Simulation summary

[PBE] Al2PAs (Cm): minimum optical phonon frequency ω_min at the Γ point (imaginary modes negative) = 80.62 1/cm, mean electronic dielectric constant ε_∞ = 8.813, polarization-averaged long-wavelength refractive index = 2.969
[PET-OMAD-S (machine-learned potential)] rhombohedral ordered In₀.₆Ga₀.₄As₀.₄Sb₀.₆ (R3m, rhombohedral): polycrystalline shear modulus in the Voigt-Reuss-Hill approximation = 21.64 GPa, aggregate Young's modulus Y (VRH) = 56.27 GPa, c11 = 74.55 GPa, c12 = 30.70 GPa, c13 = 29.87 GPa, c33 = 93.95 GPa
[LDA] lead selenide (PbSe), freestanding sheet, uniaxial strain ε_yy = +1%, y in-plane and ⊥ shortest lattice vector: orientationally averaged effective hole mass (harmonic average) = 0.115 m₀
[PET-OMAD-S (machine-learned potential)] monoclinic lithium aluminum tungsten oxide (LiAlW₂O₈) (P2, monoclinic), (100) plane strained biaxially by -0.75%: atomic volume = 10 Å^3/atom
[PET-OMat-S+D3(BJ) (machine-learned potential)] ScInGa2O6 (P3m1), -0.5% biaxial strain in the (0001) plane: atomic volume = 12 Å^3/atom
[mBJ] 24R-SiC (R3m, rhombohedral): electron effective mass m* = 0.51 m₀ [lab value: SiC (phase not stated): electron mass = 0.6 m_e]
[PBE+D3(BJ)] Hf3ZrSe8 (P2/m): theoretical energy band gap = 0.2 eV
[MACE-MPA-0 (machine-learned potential)] tetragonal GeBiSbSe₄ (I-4m2, tetragonal) (remark: without LO-TO splitting): top zone-centre optical mode = 138 1/cm
[HSEsol] ordered Sn₀.₅Ge₀.₅S₂, freestanding sheet, uniaxial strain ε_yy = -1%, y in-plane and ⊥ shortest lattice vector: theoretical E_g^dir = 1.810 eV
[MACE-MPA-0 (machine-learned potential)] tetragonal ordered W₀.₅Mo₀.₅O₃ (P4/mmm, tetragonal): minimum optical phonon frequency ω_min at the Γ point (imaginary modes negative) = -231.8 1/cm
[PBE] monoclinic SnCSi₂O₈ (C2, monoclinic): electron effective mass m* = 0.67 m₀
[vdW-DF-C09] orthorhombic yttrium scandium iron antimonide (Y₃Sc₃FeSb₂) (Amm2, orthorhombic), +2% [010] uniaxial strain: theoretical energy band gap = 0.0 eV
[r2SCAN] rhombohedral B₆P (R-3m, rhombohedral): ΔH_f = -0.3 eV per atom [lab value: formation enthalpy = -129.7 kJ/mol (298 K, from white phosphorus; uncertainty up to 25 kcal/mol; assumed Debye temperature used, vapour equilibrium)]
[PBEsol] tetragonal Pd₆GeSi₅ (P4mm, tetragonal): near-Fermi-level density of states (DOS, window half-width ≈ 0.4 eV) = 0.247 states/eV per atom
[PBE] orthorhombic ordered Sn₀.₂₅Ge₀.₅Si₀.₂₅O₂ (Cmmm, orthorhombic): theoretical energy band gap = 1.8 eV
[PET-OMAD-S (machine-learned potential)] trigonal ordered Cd₀.₅Hg₀.₅S (P3m1, trigonal), (10-10) plane strained biaxially by -3.6%: strain energy = 14.83 meV per atom, average of the two in-plane principal stresses (tension taken as positive) = -2.670 GPa
[PBEsol] trigonal tin silicide (SnSi₂) (P3m1, trigonal): atomic volume = 24 Å^3/atom
[r²SCANh] tetragonal ScSi₂TaO₈ (I-4m2, tetragonal): theoretical E_g^dir = 5.354 eV
[PBEsol] cubic ordered Ga₀.₇₅Al₀.₂₅N (P-43m, cubic), (001) plane strained biaxially by -1%: total (electronic + ionic) dielectric constant = 10
[r2SCAN] tetragonal ordered Na₀.₈Li₀.₂H (I4/mmm, tetragonal): electron effective mass m* = 0.57 m₀
[PBE] GaSbBr6, sheet, +3% biaxial strain in its plane: theoretical energy band gap = 2.3 eV
[vdW-DF-C09] orthorhombic intermetallic PdAuBi₈ (C222, orthorhombic): near-Fermi-level density of states (DOS, window half-width ≈ 0.2 eV) = 0.582 states/eV per atom
[SevenNet-0 (machine-learned potential)] triclinic Zr₇P₄O₈ (P-1, triclinic): atomic volume = 16 Å^3/atom
[GFN1-xTB (tight binding)] cubic zirconium sulfide (ZrS₂) (Pa-3, cubic): energy relative to the P42/nmc phase = -36.83 meV per atom
[PBE+D3(BJ)] hexagonal niobium telluride (NbTe₂) (P6₃/mmc, hexagonal): theoretical density = 7.713 g/cm3, average nearest-neighbor distance = 2.785 Å, length of lattice vector a = 3.640 Å, unit-cell edge length c = 13.07 Å, ⟨d⟩ from the Te site to its 3 NNs = 2.785 Å [lab value: NbTe2 (hexagonal): density = 7.6 g/cm³ (298 K)]
[LDA] orthorhombic copper sulfide (CuS₂) (Pnnm, orthorhombic) (remark: doubtful: it includes the strain energy of another functional's geometry): ΔH_f = -0.3 eV per atom
[LDA] orthorhombic B₄N₃As (Pmm2, orthorhombic): theoretical energy band gap = 0.0 eV
[LDA] orthorhombic vanadium hafnium silicide (VHfSi₂) (Pmmm, orthorhombic), lattice parameters set to VTiSi₂ values: near-Fermi-level density of states (DOS, window half-width ≈ 0.2 eV) = 0.597 states/eV per atom, average Fermi velocity = 4.361 10⁵ m/s
[r2SCAN] Sr2NbTiO6 (P4/mmm): theoretical density = 5.429 g/cm3, average nearest-neighbor distance = 2.150 Å, length of lattice vector a = 5.620 Å, unit-cell edge length c = 3.989 Å, ⟨d⟩ from the Nb site to its 6 NNs = 1.994 Å
[PBEsol] tetragonal tungsten molybdenum oxide (W₂MoO₉) (P4/mmm, tetragonal): near-Fermi-level density of states (DOS, window half-width ≈ 0.4 eV) = 0.104 states/eV per atom
[PBE] M'-YTaO₄, (010) plane strained biaxially by +2%: maximum first-shell bond length around yttrium = 2.540 Å, strain component in the direction normal to (010) = -2.141 %
[PBE] W₂MoS₅Se, freestanding sheet (remark: doubtful): VBM depth below vacuum = 5.8 eV